DFT results

[HSE06] triclinic AgAu3Sn2S4Te2 (P1) (remark: doubtful: it includes the strain energy of another functional's geometry): mixing enthalpy with respect to Cmc21 Ag2SnS2Te and Cmc21 Au2SnS2Te = 41.16 meV atom⁻¹